{"formula": "ferroelectric orthorhombic HfO₂", "case": "Sr substitutional on Hf, net spin 0 μB at charge 0 and 1 μB at charge -1", "xc": "HSE06 hybrid DFT", "remark": "a lower electronic state was found; one charge is never the lowest (negative U); such values missed their lab check", "reorganisation energy λ for q = 0, starting at the q = -1 equilibrium geometry [eV]": 2.14, "Huang–Rhys factor on the q = 0 potential energy surface, starting from the q = -1 structure": 59, "energy of the effective phonon mode at charge 0, 1D configuration coordinate for the 0/-1 transition [meV]": 33, "energy of the effective phonon mode at charge -1, 1D configuration coordinate for the 0/-1 transition [meV]": 24}
{"formula": "monoclinic (P21/c) Hf₀.₅Zr₀.₅O₂ with Gd on 6.25% and Si on 3.12% of cation sites and compensating vacancies on 1.56% of O sites", "case": "stress-free, one quasi-random Zr15Hf14Gd2SiO63 cell", "xc": "r²SCAN+rVV10", "mean Z* of Gd [e]": 3.96, "mean Z* of Hf [e]": 5.13, "mean Z* of Zr [e]": 5.21, "mean Z* of Si [e]": 4.08, "mean Z* of O [e]": -2.57}
{"formula": "sphalerite (SZn)", "case": "N–vacancy pair moving on the S sublattice, path: the lowest for long-range travel, charge +1", "xc": "HSE06 hybrid DFT", "remark": "not checked against measurements", "E_mig [eV]": 2.78, "activation volume for migration (positive when the barrier increases with pressure) [Å^3]": 7.6, "dE_m/dε for in-plane biaxial strain, (001) plane (ε > 0 in tension, min. over orientations) [meV/%]": -190, "strain derivative of the migration barrier for biaxial strain in the (001) plane (tensile positive), maximum over orientations [meV/%]": 104, "minimum strain derivative of the migration barrier over orientations, uniaxial stress along [110] (tensile strain positive) [meV/%]": -97, "maximum strain derivative of the migration barrier over orientations, uniaxial stress along [110] (tensile strain positive) [meV/%]": 83}
{"formula": "Co(CH₂CHCH₂)(CO)₃(ads) on (Co,Si)-terminated CoSi(100) with CH₃(ads) already present at 5.1 nm⁻²", "case": "1.56 nm² cell", "xc": "optB88-vdW//rev-vdW-DF2", "remark": "the same calculation in rev-vdW-DF2 missed its lab check on clean surfaces", "adsorption energy E_ads (negative = bound) [eV]": -1.39}
{"formula": "Nb-substituted 2H-MoS₂ (P63/mmc, 3.12% of Mo replaced, N_Nb = 5.8×10²⁰ cm⁻³)", "case": "bulk layered crystal, periodic array of neutral dopants, at the undoped r2SCAN+rVV10 lattice, no spin-orbit coupling", "xc": "r²SCAN on r²SCAN+rVV10 geometries", "remark": "not checked against measurements", "energy of the K conduction valley above the CBM, undoped host [eV]": 0.064, "change on doping in the energy of the conduction valley at K relative to the band edge [eV]": 0.007}
{"formula": "HfN", "sg": "Fm-3m", "case": "free-standing 1.12 nm thick (110) film, 7 atomic layers", "xc": "PBEsol on rescaled r²SCAN geometries", "max. site magnetic moment [μB]": 0.23, "lowest site magnetic moment (largest moment taken as positive) [μB]": 0.00, "net magnetic moment per 14-atom cell (sum of atomic moments) [μB]": 0.51}
{"formula": "antipolar orthorhombic (Pbca) Hf0.5Zr0.5O2 with Sc on 9.38% of the cation sites and P on 9.38% of the cation sites", "case": "stress-free, one quasi-random Hf13Zr13Sc3P3O64 cell", "xc": "r2SCAN meta-GGA", "remark": "not checked against measurements", "ΔE relative to the polar Pca2_1 phase [meV per formula unit]": 54.9}
{"formula": "a regular As-As bond with added O near the interface of Al2O3 on As-terminated In0.5Ga0.5As(001)", "case": "1.2 Å into the In0.5Ga0.5As from interface 1, the upper As-terminated (001) face of In0.5Ga0.5As against Al2O3", "xc": "HSE06 hybrid DFT", "remark": "one site in one model; the passivant doesn't stay bonded at the defect; this method missed its lab check", "Fermi-contact term A_iso for As-75, atom of highest spin density, q = -1 [MHz]": 162.2}
{"formula": "Ta_Sn-doped Zn₂SnO₄ (P₄₁₂₂) at 25% site fraction, 3.1×10²¹ Ta/cm³", "case": "periodic array of neutral dopants, at the undoped r2SCAN lattice, no spin-orbit coupling", "xc": "r2SCAN meta-GGA", "remark": "the same calculation in HSE06 missed its lab check; the mass is rough, as the band is strongly mixed", "electron optical effective mass [mₑ]": 0.761, "unscreened plasma frequency [eV]": 2.36}
{"formula": "reaction Al(CH₃)₃* → Al(CH₃)₂* + CH₃* on Al/Ir-terminated IrAl(110) precovered with 2.9 PF₃ per nm²", "case": "1.02 nm² cell", "xc": "rev-vdW-DF2", "remark": "this method puts whole depositions too far uphill; a bond is so stretched that an adsorbate may be little more than its pieces; an adsorbed state may be short-lived", "ΔrE for separately adsorbed species [eV]": -0.62}
{"formula": "polar Pca2_1 Hf₀.₅Zr₀.₅O₂(001) slab between the Ta faces of two TaN(111) electrodes shorted together", "case": "8 cation planes thick, ordered alloy, rock-salt TaN strained to fit the film, abrupt single-domain model, polarization counted from cubic fluorite, with 1/2 N added for each outermost cation at its top interface, polarized away from the top interface", "xc": "PBEsol on r²SCAN+rVV10 geometries", "remark": "not checked against measurements; an electrode reconstructed; an electrode reconstructed in the reference capacitor; includes any change in the interface's reconstruction", "ΔE vs. the stoichiometric interface (ref. N₂, 0 K, uncorrected) [eV per N added]": -3.91}
{"formula": "inward diffusion of H at the Al-terminated Al3Ti(110) surface", "case": "the most weakly bound atom of an adsorbed layer of 10.0 H atoms/nm² (7 per cell), with the others left on the surface, from its most stable site up to 2.15 Å deep to that 2.15 to 5 Å deep", "xc": "r²SCAN+rVV10 on rescaled rev-vdW-DF2 geometries", "remark": "not checked against measurements", "overall energy barrier without zero-point correction [eV]": 1.06}
{"formula": "α-cristobalite SiO2(101) with 4.9 single silanols per nm²", "case": "band of the O-H stretch of hydrogen-bonded OH bonded to Hf and Si (one mode per cell) at the reacting site before the step O-HfI3* + NH3 → O-HfI2(NH2)* + HI (earlier: HfI4 binds at O-H and loses I as HI), 1.6 nm² cell", "xc": "r²SCAN+rVV10", "mean bond distance of the stretching bonds [Å]": 0.980, "interatomic force constant along the bond axis, from the Cartesian Hessian [eV/Å²]": 41.9, "H···O H-bond distance [Å]": 2.10}
{"formula": "previously adsorbate-free (110) face of rutile-structure TiO₂ in which 2 bromine atoms take the place of each of 5.2 oxygen atoms per nm²", "case": "reaction O(surface) + 2 HBr(g) → 2 Br(surface) + H2O(g), 1.15 nm² cell", "xc": "RPBE//r²SCAN+rVV10", "remark": "not checked against measurements; a rebuilt layer, which a real surface needn't reach; sensitive to the slab's thickness", "mean ΔE_rxn from zero up to this coverage [eV]": 0.14, "coverage-averaged reaction energy, 3.5 nm⁻² → this coverage [eV]": 0.15}
{"formula": "the aqueous equilibrium [Ba(H2O)9]²⁺ + C5H7O2⁻ ⇌ [Ba(C5H7O2)(H2O)7]⁺ + 2 H2O", "case": "ligand, in any protonation state: acetylacetonate", "xc": "r²SCAN-D4/SMD//B3LYP-D4 with 12 explicit outer waters", "remark": "the same calculation in ωB97M-V/SMD missed its lab check; the method's mean absolute error on like measurements is 2.9 log units", "decadic logarithm of the complexation constant at 25 °C": 5.8}
{"formula": "bare Pt(111)", "case": "reaction N2H4 → NH2* + NH2* (dissociative adsorption), 1.07 nm² cell", "xc": "rev-vdW-DF2//r²SCAN+rVV10", "remark": "not checked against measurements; a structure isn't fully relaxed; its electronic state is in doubt", "ΔE_rxn from the separated reactants to the product [eV]": -1.05}
{"formula": "Al₃Ni₂", "sg": "P3̄m1", "case": "N interstitial, most stable site, N taken from NH3 with release of H2", "xc": "PBEsol on rescaled r²SCAN geometries", "remark": "not checked against measurements; the lowest interstitial has a host atom off its site, which may take a high barrier to reach; in the undisturbed crystal it would dissolve less, bind to vacancies more strongly and perhaps move faster", "solution energy without ZPE correction [eV]": 1.79, "impurity solution energy after r2SCAN zero-point correction [eV]": 1.37}
{"formula": "silver interstitial in amorphous Ru₇₂B₂₈", "case": "relaxed from the largest voids, mean over sites", "xc": "RPBE on r²SCAN geometries", "remark": "not checked against measurements; a learned potential made the glass", "formation energy in the Ag-rich limit (bulk Ag reference) [eV]": 2.23, "solution energy at the transition state of the lowest-barrier hop (bulk Ag reference) [eV]": 4.23}
{"formula": "non-crystalline In-Ga oxide of metal composition In:Ga = 1:2", "case": "O atom (bonded to 2 In and 2 Ga at 1.91 to 2.39 Å), defect-free, quenched sample 3", "xc": "r²SCAN with semicore states", "remark": "such values missed their lab check; a learned potential made the glass", "¹⁷O quadrupolar coupling constant C_Q [MHz]": 2.81}
{"formula": "4H-SiC", "sg": "P63mc", "case": "Be on Si's site next to P on C's site, 4H polytype, charge 0, spin 1/2, on the hexagonal site of Si and the quasi-cubic site of C, about C1 symmetry, nucleus: Si with 4 C at 1.86 to 1.90 Å, 4.56 Å from the atom with the most spin", "xc": "HSE06 hybrid DFT", "remark": "the isotropic part lacks core polarization", "²⁹Si principal hyperfine coupling constant (smallest in magnitude) [MHz]": -6.55, "²⁹Si principal hyperfine coupling constant (intermediate in magnitude) [MHz]": -6.87, "²⁹Si principal hyperfine coupling constant of largest magnitude [MHz]": -15.4}
{"formula": "AlSc", "sg": "Pm3̄m", "case": "vacancy-assisted Li migration, on Al's site, paired with a vacancy of Al, rich limits set by the pure elements or spontaneous vacancies, ignoring other compounds", "xc": "r2SCAN meta-GGA", "remark": "this method missed its lab check; the whole cell distorts, so it may depend on the cell's size; an upper bound; diffusion in real samples may be far faster", "Q with thermal equilibrium vacancies (Sc-rich limit) [eV]": 3.43, "Q with thermal equilibrium vacancies (Al-rich limit) [eV]": 4.42}
{"formula": "gaseous InO(OH)", "case": "name: hydroxooxoindium", "xc": "binary-encounter-Bethe (BEB) theory on G0W0 levels//ωB97X-D3(BJ)", "remark": "this method missed its lab check", "maximum total electron-impact ionization cross section [Å²]": 8.35}
{"formula": "non-crystalline In-Zn oxide of metal composition In:Zn = 5:1", "case": "In atom (with a share of the trapped electrons; neighbours O at 2.10, 2.19 and 2.26 Å; nearest metal In at 3.26 Å; 1.86 Å from the defect) at an O vacancy (charge 0; the missing O was bonded to 4 In; nearest metals In at 1.9 Å, In at 2.3 Å, In at 2.5 Å, In at 2.7 Å and Zn at 3.1 Å)", "xc": "r2SCAN meta-GGA", "remark": "such values missed their lab check, which had only other elements; a learned potential made the glass; it may ionize in a larger cell", "C_Q(¹¹⁵In) [MHz]": -261, "quadrupolar asymmetry": 0.32}
{"formula": "decomposition of adsorbed RuCl(CO) to adsorbed RuCl and adsorbed CO on Al/Ru-terminated RuAl(110)", "xc": "harmonic transition-state theory on r²SCAN+rVV10//rev-vdW-DF2", "remark": "the same calculation in rev-vdW-DF2 missed its lab check on barriers; the barrier may be too low, as DFT didn't follow the whole path; an earlier saddle may be higher; the slab's lower magnetic state isn't used", "log10 kf(200 °C) in s⁻¹": 8.9, "log10 kf(300 °C) in s⁻¹": 9.7, "log10 kf(400 °C) in s⁻¹": 10.2, "log10 kb (s⁻¹ per site, unit coverages) at 300 °C": 6.9}